When a surface Rh atom (bonded to 9 Rh, and to Ti of the adsorbate; 0.1 Å above the adsorbate-free surface's top heavy atom) beside the adsorbed product of the step TiCl4 → TiCl3* + Cl* on clean Rh(111) surface (adsorption density 1.01 nm⁻²) is calculated with RPBE ΔSCF on r2SCAN+rVV10 geometries (remark: its lab check passed, but had no case like this; the product may have lower forms), the rhodium 3d5/2 electron binding energy below the Fermi level after calibration against a single experimental peak is 307.09 eV and the Rh 3d5/2 relative binding energy (substrate line set to zero) is -0.13 eV.